B1-phase Zn0.67Mg0.33O with Si occupying 4.17% of the cation sites and 4.17% of the cation sites vacant for charge compensation, stress-free, one quasi-random Zn28Mg16Si2O48 cell by r²SCAN+rVV10 (remark: this method missed its lab check) → ΔE relative to wurtzite -17.5 meV per formula unit
GaN, layered hexagonal, buckling suppressed by constraint, cation-site dopants Zn (37.5%) and W (12.5%), stress-free, one quasi-random Ga24Zn18W6N48 cell by r²SCAN+rVV10 (remark: not checked against measurements; a structure has almost no gap, so the k-mesh may be too coarse; an electronic state is unsure) → ΔE relative to wurtzite 213.7 meV per formula unit
cubic rocksalt (B1) AlN with 8.33% yttrium substitution on the cation sublattice, stress-free, one quasi-random Al44Y4N48 cell by HSE06 on r²SCAN+rVV10 geometries (remark: the same calculation in r2SCAN+rVV10 missed its lab check) → ΔE relative to wurtzite 300.1 meV per formula unit
h-BN-like bulk Al0.67Sc0.33N (layers kept flat) with 2.08% cation-site Hf and 2.08% anion-site C substitution, stress-free, one quasi-random Al31Sc16HfCN47 cell by r²SCAN+rVV10 (remark: not checked against measurements) → ΔE relative to wurtzite 76.1 meV per formula unit
rock salt ZnO with Ti on 4.17% of the cation sites and compensating vacancies on 4.17% of the cation sites, stress-free, one quasi-random Zn44Ti2O48 cell by DFT (PBEsol) (remark: the same calculation in r2SCAN+rVV10 missed its lab check) → ΔE relative to wurtzite 162.5 meV per formula unit
calcium and hafnium co-doped zinc blende Al0.75Sc0.25N, 8.33 at.% Ca and 8.33 at.% Hf on the cation sublattice, stress-free, one quasi-random Al28Sc12Hf4Ca4N48 cell by HSE06 on r²SCAN+rVV10 geometries (remark: not checked against measurements) → ΔE relative to wurtzite 130.8 meV per formula unit
planar-constrained hexagonal h-BeO with 33.3% of the cations replaced by Zn, stress-free, one quasi-random Be32Zn16O48 cell by r²SCAN+rVV10 (remark: not checked against measurements) → ΔE relative to wurtzite 259.7 meV per formula unit
rock salt GaN with Be on 4.17% of the cation sites and Ge on 4.17% of the cation sites, stress-free, one quasi-random Ga44Be2Ge2N48 cell by r²SCAN+rVV10 (remark: this method missed its lab check) → ΔE relative to wurtzite 889.5 meV per formula unit
planar-constrained hexagonal h-ZnO with 16.7% of the cations replaced by Co, stress-free, one quasi-random Zn40Co8O48 cell by r²SCAN+rVV10 (remark: not checked against measurements; a structure has almost no gap, so the k-mesh may be too coarse) → ΔE relative to wurtzite 110.7 meV per formula unit
layered hexagonal (held flat) GaN with Be on 8.33% of the cation sites and Si on 8.33% of the cation sites, stress-free, one quasi-random Ga40Be4Si4N48 cell by HSE06 on r²SCAN+rVV10 geometries (remark: not checked against measurements) → ΔE relative to wurtzite 457.2 meV per formula unit
zinc blende ZnO with Sc on 12.5% of the cation sites and compensating vacancies on 6.25% of the cation sites, stress-free, one quasi-random Zn39Sc6O48 cell by r²SCAN+rVV10 (remark: not checked against measurements) → ΔE relative to wurtzite 30.4 meV per formula unit
Sr+Ti co-substituted rocksalt AlN (cation-site fractions: 4.17% Sr, 4.17% Ti), stress-free, one quasi-random Al44Sr2Ti2N48 cell by DFT-LDA (remark: the same calculation in r2SCAN+rVV10 missed its lab check) → ΔE relative to wurtzite 247.3 meV per formula unit